DFT results

Task: estimate the PET-OMat-S (machine-learned potential) result for Ti3Zn2Si (P4/mmm).
Answer: bulk modulus 114 GPa